Simulation summary

monoclinic ZrO2 in P21/c, Bi on Zr's site, net spin 1 μB at charge 0 and 0 μB at charge -1; r2SCAN + one-dimensional multiphonon theory with HSE06 coupling (remark: one charge is never the lowest (negative U); the host also self-traps holes; other routes probably dominate; such values missed their lab check badly, and real capture can be far faster); direct multiphonon capture cross-section at 300 K (hole capture at charge -1): 2.6e-17 cm²
fluorine ingress at the stepped (211) face of iridium, adsorbed fluorine at 5.5 atoms per nm² (4 per cell), only the most loosely bound atom leaving the adlayer, from its most favorable surface site to its most favorable site at most 2.15 Å below the surface; r2SCAN+rVV10 on rescaled rev-vdW-DF2 geometries (remark: not checked against measurements; the saddle leads to a state with a displaced host atom); overall barrier (without zero-point energy): 4.94 eV